We ran Meep, on r2SCAN+U with the gap of HSE06 on NiFe2O4 (P4122) and found that its wire grid polarizer contrast ratio at 193 nm is 32.4 dB and its pass-axis transmittance of the wire grid at 193 nm is 28 %. When monoclinic In4SbS8 (Cm, monoclinic) is calculated with DFT-r2SCAN, the volume per atom is 27.8 Å^3/atom. When rhombohedral Mg3Mn2Co7 (R-3m, rhombohedral) is calculated with DFT-r2SCAN, the density is 6.04 g cm⁻³, the E_hull (compound itself excluded from the hull) is 127 meV atom⁻¹, the atomisation energy per atom is 3.67 eV per atom and the D(E_F) is 0.59 per eV per atom. When orthorhombic Cu6Ag (Immm, orthorhombic) is calculated with r2SCAN, with independent particles, the film extinction coefficient at 365 nm is 2.22 and the n (film, λ = 365 nm) is 1.31. We ran DFT-r2SCAN on the (211) surface of Ni3Si (Pm-3n) (no spin) (remark: perhaps lowered by a distortion) and found that its γ_surf is 1.56 J m-2. We ran DFT-r2SCAN on tetragonal AgCuHgSnS4 (I-4, tetragonal) (temperature: 300) (remark: without scattering by electrons) and found that its κ_L along the highest-κ direction at 300 K (r2SCAN, BTE) is 0.80 W/(m K), its mean κ_lat at 300 K with no phonon–isotope scattering (r2SCAN phonon BTE) is 0.79 W/(m K), its BTE-calculated LTC along the a axis at 300 K using r2SCAN is 0.80 W/(m K), its r2SCAN lattice thermal conductivity κ_L in the b direction at 300 K from the phonon Boltzmann equation is 0.80 W/(m K) and its lattice thermal conductivity along the c axis at 300 K (BTE, r2SCAN) is 0.77 W/(m K). We ran DFT-r2SCAN on monoclinic AgMgInTe3 (Cm, monoclinic) and found that its volume per atom is 34.0 Å^3/atom. We ran DFT-r2SCAN on orthorhombic Li3Ni4Cu (Pmna, orthorhombic) and found that its net spin moment is 0.15 μ_B/atom. We ran G0W0 from r2SCAN on orthorhombic Y2Zn3 (Immm, orthorhombic) (start: r²SCAN) and found that its hot-electron lifetime at 2 eV (G0W0) is 2.67 fs, its electron λ_inel (2 eV, G₀W₀) is 1.1 nm, its hot-hole lifetime at 2 eV (G0W0) is 2.1 fs, its G0W0 hole inelastic mean free path at 2 eV is 1.4 nm and its electron λ_inel (5 eV, G₀W₀) is 0.4 nm. We ran HSE06 with independent particles on monoclinic Ca2V3O8 (C2/m, monoclinic) and found that its ε_∞ (HSE06-IPA) is 4.34 and its HSE06 absorption coefficient at 193 nm is 50.80 per μm. We ran DFT-r2SCAN on rhombohedral Hf5BN4 (R-3m, rhombohedral) and found that its density is 13.20 g cm⁻³, its E_hull (compound itself excluded from the hull) is 68 meV atom⁻¹, its atomisation energy per atom is 7.36 eV per atom and its D(E_F) is 0.27 per eV per atom. We ran DFT-r2SCAN on the (010) surface of Sr2SiS4 (P21) and found that its γ_surf is 0.42 J m-2. We ran r2SCAN+rVV10 on Rb3MgH5 (I4/mcm) and found that its density is 2.55 g cm⁻³, its E_hull (compound itself excluded from the hull) is 20 meV atom⁻¹ and its atomisation energy per atom is 2.09 eV per atom. We ran DFT-r2SCAN on orthorhombic FeSi2 (iron disilicide) (Cmce, orthorhombic) and found that its optical dielectric constant calculated with r2SCAN is 21.00. Experiment gives it an electronic permittivity of 27.6 (298 K). We ran r2SCAN, with independent particles on orthorhombic LaTiO3 (Pnma) and found that its film extinction coefficient at 248 nm is 0.44 and its n (film, λ = 248 nm) is 2.79. We ran r2SCANh on orthorhombic MnIn2F6 (Imma, orthorhombic) and found that its volume per atom is 18.6 Å^3/atom. When rhombohedral ZnAl4As4Se (R3m, rhombohedral) (wavelength: 589) is calculated with DFT-HSE06, the refractive index n at 589 nm from the HSE06 band structure is 2.93 and the double refraction at 589 nm calculated from HSE06 hybrid-functional bands is 0.020. When HgPd2Te3 (P-3m1) is calculated with DFT-PBEsol, the volume per atom is 23.9 Å^3/atom. When orthorhombic HfTiO4 (hafnium titanate) (P21212, orthorhombic) is calculated with DFT-r2SCAN, the BTE-calculated LTC along the a axis at 300 K using r2SCAN is 5.02 W/(m K), the r2SCAN lattice thermal conductivity κ_L in the b direction at 300 K from the phonon Boltzmann equation is 6.32 W/(m K), the lattice thermal conductivity along the c axis at 300 K (BTE, r2SCAN) is 3.41 W/(m K), the Λ at κ_cum/κ_L = 0.5 (r2SCAN phonon BTE, 300 K) is 33.3 nm, the mean κ_lat at 300 K with no phonon–isotope scattering (r2SCAN phonon BTE) is 4.93 W/(m K) and the fractional four-phonon contribution to the inverse lifetime of heat-carrying phonons at 300 K from Boltzmann transport theory at the r2SCAN level is 8.0 %. We ran DFT-r2SCAN on a (201) slab of orthorhombic Sc3IrSi3 (Pnma, orthorhombic) and found that its vacuum work function is 3.72 eV. We ran r2SCAN+rVV10 on a (10-2) slab of monoclinic SbTeS3 (P21/m, monoclinic) (remark: perhaps lowered by a distortion) and found that its γ_surf is 0.16 J m-2. We ran r2SCAN+rVV10 on Zr3Te2 (I4/mmm) and found that its volume per atom is 25.6 Å^3/atom. When orthorhombic ScNb3C4 (Cmmm, orthorhombic) is calculated with DFT-r2SCAN, the shear modulus is 204 GPa and the Young's modulus E is 492 GPa. We ran r2SCAN+rVV10 on trigonal EuCd2I6 (P-31m, trigonal) and found that its formation energy per atom is -1.06 eV per atom.